| Formula | Space group | Case | Theory | Remark | ΔE_overall per atom removed [eV] |
|---|---|---|---|---|---|
| LaF3(s) | P-3c1 | etch reaction LaF3(s) + 2 HCl(g) → LaFCl2(g) + 2 HF(g) | r2SCAN+rVV10 | - | 4.62 |
| ScF3(100) at its fivefold site | - | reaction Sc* + 3 F* + PMe3(g) → Sc vacancy + ScF3(PMe3)(g) at a top Sc atom (originally bonded to 5 F), 1.62 nm² cell | rev-vdW-DF2//r2SCAN+rVV10 | not checked against measurements; the vacancy's form may be peculiar to r2SCAN+rVV10 | 3.76 |
| surface-fluorinated monoclinic HfO2(-111) (F coverage: 18.3 atoms/nm²) | - | reaction Hf* + 4 F* + 2 CH3COOH(g) → Hf vacancy + HfF2(CH3COO)2(g) + 2 HF(g) at a top Hf atom (originally bonded to already come out onto the surface, 6.3 Å from its site, and has 6 F), in a rebuilt form of the surface, 1.31 nm² cell | RPBE//r2SCAN+rVV10 | r2SCAN+rVV10 missed its lab check on which materials etch; the surface has many rebuilt forms, and lower ones may exist; the surface is metastable, as it has a lower form | 1.63 |
| fluorinated alpha-Al2O3(0001), 15.3 F/nm² | - | reaction Al* + 3 F* + iPrOH(g) → Al vacancy + AlF2(OiPr)(g) + HF(g) at a top Al atom (originally bonded to 3 O and 3 F), 1.37 nm² cell | r2SCAN+rVV10 | this method missed its lab check on which materials etch | 5.32 |
| MgCl2(10-14) | - | reaction Mg* + 2 Cl* + 2 HCOOH(g) → Mg vacancy + Mg(HCOO)2(g) + 2 HCl(g) at a top Mg atom (originally bonded to 5 Cl), 1.56 nm² cell | HSE06-D3(BJ)//r2SCAN+rVV10 | r2SCAN+rVV10 missed its lab check on which materials etch | 3.11 |
| bulk SnF4 | I4/mmm | etch reaction SnF4(s) + pyridine(g) → SnF4(py)(g) (py = pyridine) | rev-vdW-DF2//r2SCAN+rVV10 | only r2SCAN+rVV10 has a lab check's verdict | 0.18 |
| GaF3(s) | R-3c | etch reaction GaF3(s) + 2 Hhfac(g) → GaF(hfac)2(g) + 2 HF(g) | HSE06-D3(BJ)//r2SCAN+rVV10 | only r2SCAN+rVV10 has a lab check's verdict | 1.54 |
| CoCl2(10-14) | - | reaction Co* + 2 Cl* + HNMe2(g) → Co vacancy + CoCl(NMe2)(g) + HCl(g) at a top Co atom (originally bonded to 5 Cl), 1.49 nm² cell | ωB97M-V//r2SCAN+rVV10 | r2SCAN+rVV10 missed its lab check on which materials etch | 4.19 |